Simulation summary

| crystal | symmetry | system | theory | remark | result |
|---|---|---|---|---|---|
| Al3BN4 | P-42m | under +2.4% of biaxial strain in the (001) plane | DFT-PBEsol | - | lattice parameter along the a axis 4.296 Å; unit cell dimension c 4.091 Å |
| YNa₃Cl₆ (11-20) surface | R-3, rhombohedral | 7.0 Å slab | DFT-PBEsol | - | mean distance to the closest neighbouring atom 2.575 Å; film thickness (nucleus to nucleus) 6.137 Å; shortest interatomic distance 2.510 Å |
| SiGeO₄ | P6₃, hexagonal | - | MACE-MPA-0 (machine-learned potential) | doubtful: the cell and its end members may not have kept one structure | enthalpy of mixing ΔH_mix from the P6322 end members SiO₂ and GeO₂ 9.175 meV per atom |
| Mo₂S₃Se | P-3m1, trigonal | neutral native selenium interstitial, 36-atom supercell | r²SCAN+D3(BJ) | - | maximum host-atom displacement Δr_max 1.638 Å |
| HfGeSi₄N₈ | Pm, monoclinic | - | mBJ | doubtful | mh* (harmonic average over directions) 1.931 m₀ |
| face-centered cubic Ni (1 1 1) surface | - | 4.0 Å slab | PW91 | - | magnetic moment 0.69 μB/atom |
| Cr₂ZnO₄ | I4₁/amd, tetragonal | hydrogen-on-oxygen substitution, 1/16 substitution | DFT-PBE | - | energy of substitution 4.60 eV |
| orthorhombic perovskite AlScO₃ (0 0 1) surface | - | 5.0 Å slab | DFT-PBE | - | VBM depth below vacuum 5.98 eV |